First-principles data

Crystal & Space group & Method & Result \\
\hline
Fr2PbCl4 & I4/mmm & r²SCAN+rVV10 & ⟨q_Bader⟩(Fr) 0.89 e; ⟨q_Bader⟩(Pb) 1.30 e; ⟨q_Bader⟩(Cl) -0.77 e \\
Sc4Ga3 & R-3, #148 & DFT-r2SCAN & ⟨q_Bader⟩(Sc) 1.32 e; ⟨q_Bader⟩(Ga) -1.76 e \\
EuThF6 & Cmme, #67 & DFT-r2SCAN & ⟨q_Bader⟩(Eu) 1.75 e; ⟨q_Bader⟩(Th) 3.03 e; ⟨q_Bader⟩(F) -0.80 e \\
MnV4Se8 & F-43m, #216 & DFT-r2SCAN & ⟨q_Bader⟩(Mn) 1.12 e; ⟨q_Bader⟩(V) 1.40 e; ⟨q_Bader⟩(Se) -0.84 e \\
Ca2CdUS6 & R3 & r²SCAN+rVV10 & ⟨q_Bader⟩(Ca) 1.54 e; ⟨q_Bader⟩(Cd) 1.04 e; ⟨q_Bader⟩(U) 2.19 e; ⟨q_Bader⟩(S) -1.05 e \\
Hg4ZnTe5 & R3m, #160 & r²SCAN+rVV10 & ⟨q_Bader⟩(Hg) 0.16 e; ⟨q_Bader⟩(Zn) 0.61 e; ⟨q_Bader⟩(Te) -0.25 e \\
TaRh4Zn3 & P4/mmm, #123 & DFT-r2SCAN & ⟨q_Bader⟩(Ta) 1.57 e; ⟨q_Bader⟩(Rh) -0.70 e; ⟨q_Bader⟩(Zn) 0.41 e \\
La2Rh4AuSn3 & P-4m2, #115 & DFT-r2SCAN & ⟨q_Bader⟩(La) 1.63 e; ⟨q_Bader⟩(Rh) -0.85 e; ⟨q_Bader⟩(Au) -0.67 e; ⟨q_Bader⟩(Sn) 0.26 e \\
Pt3Zn2Ga & P-3m1, #164 & DFT-r2SCAN & ⟨q_Bader⟩(Pt) -0.76 e; ⟨q_Bader⟩(Zn) 0.69 e; ⟨q_Bader⟩(Ga) 0.89 e \\
Ca3GaN3 & P63/m & DFT-r2SCAN & ⟨q_Bader⟩(Ca) 1.45 e; ⟨q_Bader⟩(Ga) 1.12 e; ⟨q_Bader⟩(N) -1.82 e \\
Li(NH3)2NH2 & C2221, #20 & r²SCAN+rVV10 & ⟨q_Bader⟩(Li) 0.89 e; ⟨q_Bader⟩(N) -1.26 e; ⟨q_Bader⟩(H) 0.36 e \\
Rb2ZnSbH & P21/m, #11 & r²SCAN+rVV10 & ⟨q_Bader⟩(Rb) 0.75 e; ⟨q_Bader⟩(Zn) 0.24 e; ⟨q_Bader⟩(Sb) -1.18 e; ⟨q_Bader⟩(H) -0.56 e \\
DyZn2 & Imma & DFT-r2SCAN & ⟨q_Bader⟩(Dy) 1.50 e; ⟨q_Bader⟩(Zn) -0.75 e \\
CaYAu6 & C2/m, #12 & DFT-r2SCAN & ⟨q_Bader⟩(Ca) 1.43 e; ⟨q_Bader⟩(Y) 1.86 e; ⟨q_Bader⟩(Au) -0.55 e \\
ZrTiCr2Fe2 & Cm & DFT-r2SCAN & ⟨q_Bader⟩(Zr) 1.25 e; ⟨q_Bader⟩(Ti) 1.25 e; ⟨q_Bader⟩(Cr) -0.38 e; ⟨q_Bader⟩(Fe) -0.87 e \\
BaCm2Si3O10 & P21/m, #11 & DFT-r2SCAN & ⟨q_Bader⟩(Ba) 1.67 e; average Bader charge of Cm 2.20 e; ⟨q_Bader⟩(Si) 3.31 e; ⟨q_Bader⟩(O) -1.60 e \\